DFT results

AlGePd6 (P4/mmm) was studied in r2SCAN, where its maximum ρλ over the transport axes equals 13.2 ×10⁻¹⁶ Ω m².
C18H9Cl3FeI2 (P-1) was studied in r2SCAN+rVV10, where its E_f equals 0.1 eV per atom.